Computed values

Task: estimate the HSE06 on r2SCAN geometries result for an O atom (neighbours Ga at 1.85 Å (which has 5 O), Ga at 1.89 Å (5 O), Zn at 1.92 Å (5 O); 3.03 Å from the defect) at an O vacancy holding two H (charge 0; as two H on metals; the missing O was bonded to 1 Ga and 2 Zn; nearest metals Zn at 1.5 Å, Zn at 2.7 Å, Zn at 2.8 Å, Zn at 3.5 Å and Ga at 3.5 Å) in amorphous InGaZnO4 (remark: such values missed their lab check; a learned potential made the glass; the structure isn't a minimum in HSE06; includes a lasting rearrangement of the glass).
Answer: ¹⁷O quadrupolar coupling constant C_Q 5.36 MHz and ηQ 0.28

Task: estimate the LDA result for P42/nmc-phase HfO2 whose cation sites are 12.5% Al and whose O sites are 3.12% vacant, the vacancies compensating the dopant (in-plane lattice fixed to the polar phase's (001) plane at 0% biaxial strain, most stable orientation of this phase, one Hf28Al4O62 special quasirandom structure) (remark: the same calculation in r2SCAN+rVV10 missed its lab check; the tetragonal cell is distorted, and is tetragonal only on average; functionals disagree widely).
Answer: average low-frequency dielectric constant at constant strain 23.7, zero-frequency out-of-plane permittivity, strain-clamped, with in-plane fourfold axis 24.7, lowest principal low-frequency permittivity at constant strain, electronic plus ionic 18.3, intermediate principal value of the clamped static dielectric tensor 24.5 and greatest principal value of the static relative permittivity tensor at zero strain change 28.4

Q: What does r2SCAN give for the Al adatom on Al/Cu-terminated D513 Cu2Al3(11-20) (ideal cut) (remark: not checked against measurements; this ideal face wouldn't be stable in equilibrium)?
A: The effective attempt frequency ν* (Vineyard) for migration along [001] is 21 THz and the magnitude of the imaginary phonon frequency at the diffusion saddle point, along [001] is 3.1 THz.

Q: What does ωB97M-V//ωB97X-D3(BJ) give for gaseous H2S2 (name: disulfane)?
A: The ΔE_relax (cation, neutral geometry → cation geometry) is -1.05 eV.